Calculated properties

At the HSE06 (relaxed in HSE06) level, H_i in a-In-Mg-O (In:Mg = 5:1) (mean value over the sites) (remark: a learned potential made the glass; probably too shallow; leaves out levels buried in the valence band, so may be too shallow) shows an EKS − E_CBM for the occupied H level, q = -1 of -1.67 eV.